Calculated properties

Within DFT (PBE), Ti$_2$HfCN$_2$ (Immm, #71) is found to have a length of lattice vector a of 3.096 Å, a unit cell dimension b of 4.434 Å, a c of 9.263 Å, a ρ of 8.208 g/cm³, an avg. NN distance r$_{NN}$ of 2.179 Å and a min. Ti–1NN distance of 2.164 Å. Within DFT (PBE), KGeAsCl$_2$ (P$\bar{6}$m2, #187) (at a pressure of 1.5 GPa) is found to have a length of lattice vector a of 4.361 Å, a c of 8.679 Å, a ρ of 2.992 g/cm³ and an avg. NN distance r$_{NN}$ of 2.650 Å. Within DFT (PBEsol), CdZrNi2In (Cmmm) (+0.5% uniaxial strain along [001]) is found to have a length of lattice vector a of 9.503 Å, a unit cell dimension b of 9.828 Å, a c of 3.559 Å, a ρ of 8.709 g/cm³, an avg. NN distance r$_{NN}$ of 2.571 Å and a min. Cd–1NN distance of 2.700 Å. Within PBE+D3(BJ), P4S3Se3 (Cm) (+2.4% biaxial strain in the (001) plane) is found to have a length of lattice vector a of 13.11 Å, a unit cell dimension b of 3.564 Å, a c of 8.795 Å, a ρ of 3.697 g/cm³, an avg. NN distance r$_{NN}$ of 2.319 Å and a min. Se–1NN distance of 2.316 Å. the titanium chromium oxide TiCr$_3$O$_6$ (R3, #146) was studied in DFT (PBE), where its length of lattice vector a equals 4.982 Å, its c equals 13.93 Å, its ρ equals 4.988 g/cm³ and its avg. NN distance r$_{NN}$ equals 1.973 Å. Within DFT (PBEsol), InCrV2O8 (C2/m) (-1% biaxial strain in the (001) plane) is found to have a length of lattice vector a of 8.280 Å, a unit cell dimension b of 5.564 Å, a c of 6.406 Å, a ρ of 4.464 g/cm³, an avg. NN distance r$_{NN}$ of 1.762 Å and a min. V–1NN distance of 1.664 Å. Within DFT (PBE), RhCo$_2$ intermetallic (P$\bar{6}$m2, #187) (-1% [0001] uniaxial strain) is found to have a length of lattice vector a of 2.620 Å, a c of 24.57 Å, a ρ of 10.04 g/cm³, an avg. NN distance r$_{NN}$ of 2.504 Å, a min. Rh–1NN distance of 2.586 Å and a maximum distance from Rh to its first-shell neighbors of 2.620 Å. Within DFT (PBEsol), Hf$_2$Zr$_2$AuCu intermetallic (C2/m, #12) ((010) biaxial strain, ε = -4.5%) is found to have a length of lattice vector a of 11.15 Å, a unit cell dimension b of 3.375 Å, a c of 6.132 Å, a ρ of 11.95 g/cm³, an avg. NN distance r$_{NN}$ of 2.826 Å and a min. Zr–1NN distance of 2.809 Å.